4H-SiC in P63mc, Fe migration by the interstitial mechanism, path: the lowest for long-range travel within one plane, charge 0 by r²SCAN (remark: a rival form or path lies close; the supercell may bias an open shell's anisotropy; a doubtful electronic state; it may have changed its form; not checked against measurements) => migration barrier at -2% biaxial strain in the (001) plane 1.962 eV